{"formula": "nitrided SiO2 on Si(110)", "case": "Si atom (bonded to 3 Si at 2.35 to 2.37 Å; 0.0 Å from the defect's centre; 0.6 Å into the Si from the interface) at a Si dangling bond (backed by three Si, a centre of the Pb family) (charge -1; 0.6 Å into the Si from the interface) in a stack", "xc": "PBEsol ΔSCF on HSE06 geometries", "remark": "atoms' shifts narrowly missed their lab check; one small model of the interface; the frozen core made Si's shifts 12% too large in test molecules", "Si 2p core-level shift relative to the mean binding energy inside defect-free Si [eV]": -1.29, "initial-state (IS) core-level shift ΔE_IS of Si 2p, with the mean binding energy inside the defect-free silicon taken as zero [eV]": -1.33, "Si 2p final-state shift, referenced to the mean peak position in the interior of the pristine Si [eV]": 0.04}
{"formula": "diamond cubic silicon", "sg": "Fd-3m, no. 227", "case": "Sb_{Si}-Se_{Si} complex, charge +1, atom: Si with 3 Si at 2.34 to 2.35 Å and 1 Se at 2.40 Å, 2.4 Å from the defect", "xc": "HSE06 ΔSCF on r2SCAN geometries", "remark": "such values missed their lab check; one k-point can split like atoms by about 0.3 eV; the frozen core may make Si's shifts 10 to 20% too large", "ΔE_B(Si 2p) relative to the perfect crystal [eV]": 1.04}